* gas-phase reaction Zn(C2H5)Cl → Zn(C2H5) + Cl: optB88-vdW//PBE0-D3(BJ) (remark: not checked against measurements) 298 K enthalpy of reaction 428.1 kJ/mol
* gas-phase reaction Te(NMe2)2 → TeH(NMe2) + MeN=CH2: ωB97M(2)//PBE0-D3(BJ) (remark: not checked against measurements) molar enthalpy of reaction, Δ_rH_m, at 298 K 73.1 kJ/mol
* gas-phase reaction SiI3N(C(CH3)(NCH(CH3)2))(CH(CH3)2) → SiI3N(C(CH3)(NCH(CH3)2))(CHCH3) + CH3: rev-vdW-DF2//PBE0-D3(BJ) (remark: not checked against measurements) 298 K enthalpy of reaction 301.8 kJ/mol
* gas-phase reaction HfCpCl3 + SiH3OH → Hf(OSiH3)Cl3 + CpH, second reactant: a molecular model of a lone silanol, in its smallest model; surface modeled: silica: PW6B95-D3(BJ)//ωB97X-D3(BJ) (remark: not checked against measurements) H(products) − H(reactants) at 298 K 11.5 kJ/mol
* the gas-phase reaction NbCl5 + NH3 → NbCl4(NH2) + HCl: PBE0-D3(BJ) (remark: not checked against measurements) molar enthalpy of reaction, Δ_rH_m, at 298 K 22.3 kJ/mol, reaction entropy ΔSr (298 K, 1 bar) 3 J/(mol K)
* the gas-phase reaction MoOCl4 → MoOCl3 + Cl: r2SCAN+rVV10//PBE0-D3(BJ) 298 K enthalpy of reaction 233.3 kJ/mol
* the gas-phase abstraction SiH3I + H → SiH3 + HI: ωB97M-V//ωB97X-D3(BJ) H(products) − H(reactants) at 298 K 16.8 kJ/mol, Gibbs free energy change for the reaction at 100 °C and 1 bar 2.5 kJ/mol, Gibbs free energy change for the reaction at 200 °C and 1 bar -1.1 kJ/mol, Gibbs free energy change for the reaction at 300 °C and 1 bar -4.4 kJ/mol, Gibbs free energy change for the reaction at 400 °C and 1 bar -7.6 kJ/mol
* gas-phase abstraction Rh(acac)(cod) + OH → Rh(CH3C(O)CHC(CH2)O)(cod) + H2O, acac: acetylacetonate, cod: 1,5-cyclooctadiene: PW6B95-D3(BJ)//ωB97X-D3(BJ) (remark: the same calculation in ωB97M-V missed its lab check on transition metals' reaction enthalpies) H(products) − H(reactants) at 298 K -99.1 kJ/mol